Crystal, Symmetry, System, Method, Remark, Result
amorphous Ga₂O₃, -, "O atom (bonded to 3 Ga; 2.38 Å from the defect) at interstitial H (charge -1; as H on metal; nearest metals Ga at 1.5 Å, Ga at 2.2 Å, Ga at 2.7 Å, Ga at 2.8 Å and Ga at 2.9 Å)", HSE06 on r2SCAN geometries, such values missed their lab check; a learned potential made the glass; usually not the lowest form at this charge, quadrupole coupling C_Q of ¹⁷O 6.41 MHz
decomposition of surface-bound MoO₂I₂ to surface-bound MoOI₂ and O on Mo(110) with 14.3 coadsorbed Al atoms per nm², -, surface cell area 1.12 nm², RPBE//rev-vdW-DF2, it may split as it lands, activation barrier from the adsorbed reactant 0.42 eV
reaction CO* → C* + O* on Si-terminated TaSi2(10-12) precovered with 5.9 O per nm², -, surface cell area 1.53 nm², rev-vdW-DF2, "this method missed its lab check on clean surfaces' barriers; the barrier may be too high, as the path starts above the reactants' lowest state; the surface itself rearranges", "energy of the transition state less that on the clean surface, both relative to the gas 0.27 eV"
"third saddle point on the path by which water, aided by H₃PO₄, cleaves the Si–N bond of the silicon nitride model compound Si(OH)₃-NHSiF₃ in aqueous solution", -, "3 further explicit waters, etchant at 1 mol/L, associative path; at this point: Si-N breaks", ωB97M-V/SMD//B3LYP-D4, -, Si-N Wiberg bond order (bond to the leaving group) 0.23; intrinsic atomic orbital charge on the central Si 1.88 e; intrinsic atomic orbital charge on the leaving N -1.01 e
a Ga vacancy near the interface of Al2SiO5 on GaN(0001), -, "4.1 Å into the GaN from interface 2, the N face, (000-1), of GaN against Al2SiO5, at a site bonded to 4 N", TASK, one site in one model; a nearby site is lower; a lower state of another sort isn't counted; the same calculation in HSE06 missed its lab check, transition level above valence band of GaN (-2/-3) 1.79 eV
cubic zinc selenide, -, "P_Se, charge-state-specific ground-state geometry", DD-r2SCAN, not checked against measurements, "lowest principal value of the elastic dipole (positive if it expands the crystal) (charge +1, Fermi level at the valence band top) 1.6 eV; middle principal value of the elastic dipole (positive if it expands the crystal) (charge +1, Fermi level at the valence band top) 7.3 eV; highest principal value of the elastic dipole (positive if it expands the crystal) (charge +1, Fermi level at the valence band top) 10.4 eV"
Rh(111)/Pca2_1-Hf₀.₅Zr₀.₅O₂(111)/Rh(111) junction in short circuit, -, "6 cation planes thick, ordered alloy, fcc Rh strained to fit the film, abrupt single-domain model, polarization counted from cubic fluorite, with 1/2 O removed and 1/2 N added for each outermost cation at its top interface, polarized away from the top interface, at the interface that the polarization points away from", r2SCAN+rVV10, not checked against measurements, areal density of contacts from the film's Hf to the electrode's Rh 15.5 per nm²; shortest length of contacts from the film's Hf to the electrode's Rh 2.75 Å; mean length of contacts from the film's Hf to the electrode's Rh 3.27 Å; areal density of contacts from the film's Zr to the electrode's Rh 15.5 per nm²; shortest length of contacts from the film's Zr to the electrode's Rh 2.90 Å; mean length of contacts from the film's Zr to the electrode's Rh 3.30 Å
reaction 7/6 [Al(N(CH3)2)3]2(g) + TiI4(g) → TiAl(s) + 4/3 AlI3(g) + 7/2 HN(CH3)2(g) + 7/2 CH3NCH2(g), -, -, ωB97M(2) with measured sublimation enthalpies and rev-vdW-DF2's formation energy of the solid, the same calculation in ωB97M-V missed its lab check, reaction enthalpy at 298 K 7.97 eV
perovskite SrHfO3 with 1 In for Hf and 1 F for O in 8 formula units, -, "lowest arrangement found, stress-free, space group P1", r2SCAN+rVV10, not checked against measurements, mean bond length of Sr 2.672 Å; shortest bond of Sr 2.465 Å; effective coordination number of Sr 7.9; largest displacement of Sr from its ideal site 0.19 Å; mean bond length of Hf 2.077 Å; shortest bond of Hf 1.946 Å
a-In–Ga–Zn–O with cation ratio In:Ga:Zn = 2:3:1, -, "Ga atom (bonded to 4 O at 1.83 to 1.87 Å), pristine, quenched model 6", LAK on r2SCAN geometries, such values missed their lab check; a learned potential made the glass, quadrupole coupling C_Q of ⁷¹Ga 7.2 MHz
4H-SiC, P63mc, "Be on Si's site next to Be on Si's site, 4H polytype, charge -1, spin 1/2, on the hexagonal site of Si and the hexagonal site of Si, about C1 symmetry, nucleus: Be with 3 C at 1.80 to 1.81 Å, part of the defect, 3.86 Å from the atom with the most spin", DD-PBE0 on HSE06 geometries, -, isotropic ⁹Be hyperfine coupling a 0.20 MHz; axial ⁹Be hyperfine coupling b (A∥ = a + 2b) -0.17 MHz; quadrupole coupling eQVzz/h of ⁹Be 2.08 MHz; net spin on the atom (in its Voronoi cell) -0.001 electrons
bixbyite indium oxide, -, "Ti_In-N_O complex, charge +3, C1 symmetry, local vibrational mode: the highest of 2 found about its light atoms, mainly a stretch of O-N", r2SCAN meta-GGA, "its lab check passed, but had no case like this", isotope shift of the harmonic wavenumber (¹⁵N in place of ¹⁴N at the defect's N) -18.9 cm-1; isotope shift of the harmonic wavenumber (¹⁸O in place of ¹⁶O at an O 1.36 Å from the defect's N) -27.9 cm-1
a-In–Ga–Zn–O with cation ratio In:Ga:Zn = 5:1:6, -, "In atom (bonded to 5 O at 2.04 to 2.25 Å), pristine, quenched model 5", r2SCAN with semicore states, "such values missed their lab check, which had only other elements; a learned potential made the glass", quadrupole coupling C_Q of ¹¹⁵In -136 MHz
α-alumina, "R3̄c, rhombohedral", "v_O-Ge_Al complex, total magnetization (μB): 0 for q = +3, 1 for q = +2, metastable minimum for q = +3", DD-r2SCAN, one charge is never the lowest (negative U); the pair isn't bound at some charges, mass-weighted displacement ΔQ between the charge states (+3/+2) 2.82 amu^½ Å; largest displacement of an atom between the charge states (+3/+2) 0.28 Å
"the aqueous cleavage of the Si-O bond of Si-OH at a corner of the cube Si8O12, whose other corners bear H (a cluster model of SiO2) by HF", -, "3 further explicit waters, etchant at 1 mol/L, associative path", PBE0-D3(BJ)/SMD//B3LYP-D4, this method missed its lab check, "Gibbs energy barrier at 25 °C (largest rise from the reactants or any minimum reached first) 63.5 kJ/mol; log10 of the Eyring rate per bond in s⁻¹ (25 °C, 1 mol/L of etchant) 1.7"
monoclinic hafnium oxide, "P2₁/c, monoclinic", "Ba_Hf-Ba_Hf complex, charge -1, spin 1/2, about C1 symmetry, nucleus: O with 1 O at 2.01 Å, 2 Hf at 2.01 to 2.32 Å and 2 Ba at 2.45 to 2.57 Å, part of the defect and with the most spin", r2SCAN on HSE06 geometries, this charge is never the stable one; in a test radical the isotropic part was over 25% off the all-electron value, isotropic ¹⁷O hyperfine coupling a -95.0 MHz; axial ¹⁷O hyperfine coupling b (A∥ = a + 2b) -85.3 MHz
the reaction AlH3* + CuCl* → AlH3Cl* + Cu* on Al/Cu-terminated θ-CuAl2(101), -, -, harmonic transition-state theory on rev-vdW-DF2, this method missed its lab check on barriers, "log10 of the forward rate constant in s⁻¹ (200 °C, per site at unit coverages) 9.6; log10 of the forward rate constant in s⁻¹ (300 °C, per site at unit coverages) 10.1; log10 of the forward rate constant in s⁻¹ (400 °C, per site at unit coverages) 10.5; log10 of the backward rate constant in s⁻¹ (300 °C, per site at unit coverages) 10.5"
Ni(NO)* ⟶ Ni* + NO* dissociation on the Al-terminated (100) facet of NiAl, -, -, harmonic transition-state theory on RPBE//rev-vdW-DF2, -, "log10 of the forward rate constant in s⁻¹ (200 °C) 1.9; log10 of the forward rate constant in s⁻¹ (300 °C) 3.7; log10 of the forward rate constant in s⁻¹ (400 °C) 5.1; log10 of the backward rate constant in s⁻¹ (300 °C, per site at unit coverages) -3.4"
"the aqueous conversion of [Mg(SO4)(OH)(H2O)4]⁻ (octahedral, singlet, ligand bound by 1 sulfuryl O) to [Mg(SO4)(OH)(H2O)3]⁻ (trigonal bipyramidal, singlet, ligand bound by 1 sulfuryl O)", -, "balanced by liquid water; ligand, in any protonation state: sulfate", r2SCAN-D4/SMD//B3LYP-D4 with no outer waters, not checked against measurements, standard Gibbs energy change at 25 °C 0.1 kJ/mol
"gas-phase ligand transfer Pt(CH₃)₂(1,5-cod) + SiCl₄ → Pt(CH₃)(1,5-cod)Cl + SiCl₃CH₃", -, "cod: 1,5-cyclooctadiene", PW6B95-D3(BJ)//ωB97X-D3(BJ), not checked against measurements, reaction enthalpy at 298 K -54.6 kJ/mol
clean Ru(0001), -, "C atom (bonded to 3 H and C; one of 8 alike) of intact adsorbed Hf(NEt2)4, adsorbate coverage of 0.63 per nm²", r2SCAN ΔSCF on r2SCAN+rVV10 geometries, not checked against measurements, "core-level C 1s binding-energy shift (relative to C bonded to 3 H and C in gaseous Hf(NEt2)4, after adding the adsorbate-free surface's work function) -0.23 eV; initial-state part of the C 1s shift (relative to C bonded to 3 H and C in gaseous Hf(NEt2)4, after adding the adsorbate-free surface's work function) 1.93 eV; final-state (screening) part of the C 1s shift (relative to C bonded to 3 H and C in gaseous Hf(NEt2)4, after adding the adsorbate-free surface's work function) -2.16 eV"
AlIr, "Pm3̄m, cubic", "Y diffusion by exchange with a vacancy, Al-site substitutional–vacancy pair, vacancy also on the Al site", r2SCAN meta-GGA, this method missed its lab check; the ideal crystal is unstable in this method, activation energy of diffusion at a fixed vacancy concentration 2.25 eV
clean TiN(100) surface, -, "one impact of a neutral 15 eV Ar atom, impact along the surface normal, target point offset 0.1 Å from the center of the largest top-layer opening, initial lateral distances 1.40 and 1.58 Å to top N atoms, substrate temperature 0 K, depths referenced to the highest host atom, positive inward", r2SCAN molecular dynamics, "one trajectory, not a mean", kinetic energy of the slab (at 186.8 fs) 4.24 eV
reaction Rh(CH2CHCHCH2)(Cp)* → Rh(cyclo[CCHCHCHCH])(CH2CHCHCH2)* + H* on Rh(111) precovered with 10.2 O per nm², -, surface cell area 1.57 nm², harmonic transition-state theory on RPBE//rev-vdW-DF2, "an adsorbate's ring lies on the surface, and has nearly left its metal; only an estimate, as no saddle converged; may be too fast, as any rise to the separated fragments isn't counted; the reactant is unbound in this method, so this means little", log10 of the forward rate constant in s⁻¹ (200 °C) 5.6; log10 of the forward rate constant in s⁻¹ (300 °C) 7.0; log10 of the forward rate constant in s⁻¹ (400 °C) 8.0